First-principles data

Calculations on triclinic C$_{10}$H$_{12}$N$_{4}$O$_{2}$SZn (P-1) with r2SCAN with spin–orbit coupling yield a r2SCAN gap with the coupling of 2.19 eV.
Calculations on RbCo(SO4)2 (P-1) with r2SCAN+U yield an electrons per atom (filled shells, O 2p) of 4.9 and a band centre from the valence band top (filled shells, O 2p) of -2.84 eV.
Calculations on LaHf2Zn9 (R-3m) with DFT-r2SCAN yield an electrons per atom (filled shells, La 5d) of 3.3, a band centre from the Fermi level (filled shells, La 5d) of -2.31 eV, an electrons per atom (filled shells, La 4f) of 0.2, a band centre from the Fermi level (filled shells, La 4f) of -1.49 eV, an electrons per atom (filled shells, Hf 5d) of 3.6 and a band centre from the Fermi level (filled shells, Hf 5d) of -1.72 eV.
With DFT-r2SCAN, we obtain for orthorhombic Y$_{2}$InB$_{2}$ (Cmmm) a resistivity times mean free path along worst axis of 41.0 ×10⁻¹⁶ Ω m².